Simulation summary

At the optB88-vdW//r2SCAN+rVV10 level, HfI4 adsorbed on TiN(111) with a full monolayer of O at the next-layer N lattice sites and 1/3 ML H bonded to O (0.93 nm² surface unit cell) (remark: not checked against measurements) shows a molecular ΔE<sub>ads</sub> (negative for binding) of -1.47 eV.

At the rev-vdW-DF2//r2SCAN+rVV10 level, Mo(CO)6 adsorbed on a full inhibitor layer of isopropanol (bound by iPrOH → C3H7O* + ½ H2; 3.9 per nm²), less one molecule per cell, on bare molybdenum(110) (1.54 nm² surface unit cell) (remark: not checked against measurements) shows a molecular ΔE<sub>ads</sub> (negative for binding) of -0.38 eV.

At the HSE06-D3(BJ)//r2SCAN+rVV10 level, ethanol adsorbed on Cu<sub>2</sub>O(100) with a bridging OH density of 5.6 nm⁻², as a model of the native oxide on Cu (1.43 nm² surface unit cell) (remark: not checked against measurements) shows a molecular ΔE<sub>ads</sub> (negative for binding) of -0.74 eV.

At the optB88-vdW//r2SCAN+rVV10 level, H2 adsorbed on amorphous Si3N4 with 4.3 NH2 and 4.3 NH per nm², carrying the product of N-H* + Mo(NMe2)4 → N-Mo(NMe2)3* + HNMe2 (1.16 nm² cell) (remark: not checked against measurements; one patch of a glass that a learned potential made; the reference surface relaxed to a lower form; the slab has a lower form) shows a molecular ΔE<sub>ads</sub> (negative for binding) of -0.05 eV.

According to optB88-vdW//r2SCAN+rVV10, pivalic acid adsorbed on amorphous SiO<sub>2</sub> with 4.1 OH/nm² (1.45 nm² surface unit cell) (remark: not checked against measurements; one patch of a glass that a learned potential made; the slab has a lower form) has a molecular ΔE<sub>ads</sub> (negative for binding) of -1.47 eV.

According to rev-vdW-DF2//r2SCAN+rVV10, SiH3Cl adsorbed on clean (100) surface of Si<sub>0.5</sub>Ge<sub>0.5</sub> with p(2×2) ordering of buckled dimers (1.22 nm² surface unit cell) (remark: not checked against measurements; one random arrangement of the alloy) has a molecular ΔE<sub>ads</sub> (negative for binding) of -0.41 eV.

According to rev-vdW-DF2//r2SCAN+rVV10, MoCl5 adsorbed on a full inhibitor layer of (dimethylamino)trimethylsilane (bound by SiMe3(NMe2) + H* → SiC3H9* + C2H7N; 3.0 per nm²), less one molecule per cell, on hydroxylated monoclinic ZrO2(-111), with 4.5 bridging OH per nm² (1.33 nm² cell) (remark: not checked against measurements; includes a rearrangement of the surface) has a molecular ΔE<sub>ads</sub> (negative for binding) of -1.67 eV.

At the ωB97M-V//r2SCAN+rVV10 level, H2O adsorbed on a full inhibitor layer of bis(dimethylamino)dimethylsilane (bound by SiMe2(NMe2)2 + H* → SiC4H12N* + C2H7N; 1.7 per nm²) on amorphous HfO<sub>2</sub> with 6.7 OH/nm² (1.19 nm² surface unit cell) (remark: r2SCAN+rVV10 missed its lab check on layers' densities and losses; one patch of a glass that a learned potential made) shows a molecular ΔE<sub>ads</sub> (negative for binding) of -0.58 eV.

At the optB88-vdW//r2SCAN+rVV10 level, HfCl4 adsorbed on a full inhibitor layer of ethanol (bound by EtOH + OH* → C2H5O* + H2O; 5.4 per nm²) on amorphous Al<sub>2</sub>O<sub>3</sub> with 7.2 OH/nm² (1.11 nm² surface unit cell) (remark: not checked against measurements; one patch of a glass that a learned potential made; the slab has a lower form) shows a molecular ΔE<sub>ads</sub> (negative for binding) of -0.97 eV.

At the r2SCAN+rVV10 level, triethylaluminium adsorbed on a full inhibitor layer of (dimethylamino)trimethylsilane (bound by SiMe3(NMe2) → SiC5H14N* + ½ H2; 1.9 per nm²) on bare ruthenium(0001) (1.57 nm² surface unit cell) (remark: not checked against measurements; the inhibitors move aside, over an unknown barrier) shows a molecular ΔE<sub>ads</sub> (negative for binding) of -0.87 eV.

At the r2SCAN+rVV10 level, tetrakis(dimethylamido)hafnium adsorbed on a full inhibitor layer of acetic acid (bound by AcOH + OH* → C2H3O2* + H2O; 3.9 per nm²), less one molecule per cell, on amorphous Ta<sub>2</sub>O<sub>5</sub> with 4.7 OH/nm² (1.27 nm² surface unit cell) (remark: not checked against measurements; one patch of a glass that a learned potential made; the slab has a lower form) shows a molecular ΔE<sub>ads</sub> (negative for binding) of -1.53 eV.

At the rev-vdW-DF2//r2SCAN+rVV10 level, tetrakis(dimethylamido)hafnium adsorbed on a full inhibitor layer of butanoic acid (bound by nPrCOOH → C4H7O* + O* + ½ H2; 4.0 per nm²) on bare tungsten(110) (1.48 nm² surface unit cell) (remark: not checked against measurements) shows a molecular ΔE<sub>ads</sub> (negative for binding) of -0.78 eV.

At the HSE06-D3(BJ)//r2SCAN+rVV10 level, HfCl4 adsorbed on a full inhibitor layer of acetic acid (bound by AcOH + OH* → C2H3O2* + H2O; 3.4 per nm²) on amorphous WO3 with 4.1 OH per nm² (a model of tungsten's native oxide) (1.46 nm² cell) (remark: not checked against measurements; one patch of a glass that a learned potential made) shows a molecular ΔE<sub>ads</sub> (negative for binding) of -1.46 eV.

At the rev-vdW-DF2//r2SCAN+rVV10 level, (1-ethyl-1,4-cyclohexadiene)(ethylbenzene)ruthenium adsorbed on AlN(0001) with every outermost Al atom capped, 75% by NH<sub>2</sub> and 25% by NH<sub>3</sub> (1.00 nm² surface unit cell) (remark: not checked against measurements; crowded by its periodic images; the polar slab has an unscreened field) shows a molecular ΔE<sub>ads</sub> (negative for binding) of -0.81 eV.

According to rev-vdW-DF2//r2SCAN+rVV10, MoO2Cl2 adsorbed on a full inhibitor layer of 3-hexyne (bound by hexyne + H* → C6H11*; 2.7 per nm²), less one molecule per cell, on amorphous MoO<sub>3</sub>, OH coverage 4.1 nm⁻² (native MoOx model) (1.46 nm² surface unit cell) (remark: not checked against measurements; one patch of a glass that a learned potential made) has a molecular ΔE<sub>ads</sub> (negative for binding) of -0.56 eV.